Na4ThSe4 (sodium thorium selenide) (C2/m)
functional: r2SCAN+rVV10
mean Bader charge on sodium atoms: 0.85 e
mean Bader charge on thorium atoms: 2.25 e
mean Bader charge on selenium atoms: -1.41 e

intermetallic Sc6Pt5Al (P2/m)
functional: DFT (r2SCAN)
mean Bader charge on scandium atoms: 1.63 e
mean Bader charge on platinum atoms: -1.94 e
mean Bader charge on aluminum atoms: -0.11 e

CaLa2YCo (P4/mmm)
functional: DFT (r2SCAN)
mean Bader charge on calcium atoms: 0.93 e
mean Bader charge on lanthanum atoms: 0.47 e
mean Bader charge on yttrium atoms: 0.35 e
mean Bader charge on cobalt atoms: -2.12 e

NiTcBr6 (P-31m)
functional: r2SCAN+U+rVV10
mean Bader charge on nickel atoms: 0.99 e
mean Bader charge on technetium atoms: 1.41 e
mean Bader charge on bromine atoms: -0.40 e

CsCdIn2Cl5 (I4/mcm)
functional: r2SCAN+rVV10
mean Bader charge on cesium atoms: 0.86 e
mean Bader charge on cadmium atoms: 1.13 e
mean Bader charge on indium atoms: 0.81 e
mean Bader charge on chlorine atoms: -0.72 e

CoFeTa4O12 (cobalt iron tantalum oxide) (Cmmm)
functional: r2SCAN+U
mean Bader charge on cobalt atoms: 1.47 e
mean Bader charge on iron atoms: 1.54 e
mean Bader charge on tantalum atoms: 3.06 e
mean Bader charge on oxygen atoms: -1.27 e

intermetallic Y3Pd3InAl2 (Amm2)
functional: DFT (r2SCAN)
mean Bader charge on yttrium atoms: 1.67 e
mean Bader charge on palladium atoms: -2.04 e
mean Bader charge on indium atoms: -0.34 e
mean Bader charge on aluminum atoms: 0.73 e

ditellurium iodide (Pnma)
functional: r2SCAN+rVV10
mean Bader charge on tellurium atoms: 0.18 e
mean Bader charge on iodine atoms: -0.35 e

Ba3Sr3As4P2 (P-62m)
functional: r2SCAN+rVV10
mean Bader charge on barium atoms: 1.27 e
mean Bader charge on strontium atoms: 1.42 e
mean Bader charge on arsenic atoms: -1.35 e
mean Bader charge on phosphorus atoms: -1.35 e

Ba3Bi2F12 (barium bismuth fluoride) (P1)
functional: DFT (r2SCAN)
mean Bader charge on barium atoms: 1.72 e
mean Bader charge on bismuth atoms: 2.26 e
mean Bader charge on fluorine atoms: -0.81 e

Sr6PdPt (Amm2)
functional: r2SCAN+rVV10
mean Bader charge on strontium atoms: 0.82 e
mean Bader charge on palladium atoms: -2.39 e
mean Bader charge on platinum atoms: -2.55 e

Co2MnS4 (cobalt manganese sulfide) (P4_122)
functional: DFT (r2SCAN)
mean Bader charge on cobalt atoms: 0.84 e
mean Bader charge on manganese atoms: 1.32 e
mean Bader charge on sulfur atoms: -0.75 e

C11H14ClNO3S (P-1)
functional: r2SCAN+rVV10
mean Bader charge on carbon atoms: 0.12 e
mean Bader charge on hydrogen atoms: 0.08 e
mean Bader charge on oxygen atoms: -1.33 e
mean Bader charge on nitrogen atoms: -1.45 e
mean Bader charge on sulfur atoms: 3.18 e
mean Bader charge on chlorine atoms: -0.22 e

Ba6SbTe2I3 (C2/m)
functional: r2SCAN+rVV10
mean Bader charge on barium atoms: 1.29 e
mean Bader charge on antimony atoms: -1.93 e
mean Bader charge on tellurium atoms: -1.51 e
mean Bader charge on iodine atoms: -0.93 e

La2PdPtSb2 (P3m1)
functional: r2SCAN+rVV10
mean Bader charge on lanthanum atoms: 1.63 e
mean Bader charge on palladium atoms: -0.84 e
mean Bader charge on platinum atoms: -1.25 e
mean Bader charge on antimony atoms: -0.58 e

intermetallic LaMg6In6 (Immm)
functional: DFT (r2SCAN)
mean Bader charge on lanthanum atoms: 1.35 e
mean Bader charge on magnesium atoms: 1.41 e
mean Bader charge on indium atoms: -1.63 e